DFT results

formula	system	theory	remark	Si-Co bond length (min) [Å]	maximum Si–Co bond length [Å]	bond distance R(Si–Si) [Å]	Si–N bond length to the adsorbate [Å]
clean CoSi₂(111) with the surface stacking sequence Si/Co/Si	surface Si atom (bonded to 3 Co and Si, and to N of the adsorbate; 0.1 Å above the adsorbate-free surface's top heavy atom) beside reacted SiH2(NEt2)2 (split into C8H21N2Si (on Co and Si) and H (on Co)), adsorption density 0.91 nm⁻²	r²SCAN+rVV10	other products may be lower	2.27	2.32	2.62	2.05